First-principles data

Ni3Ag2Cu2 [No. 12] was studied in MACE-MPA-0 (machine-learned potential) (remark: without LO-TO splitting), where its top optical phonon equals 237 cm⁻¹.
Within GGA-PBEsol, Mn4CoIr3 [No. 139] (remark: without LO-TO splitting) is found to have a top optical phonon of 300 cm⁻¹.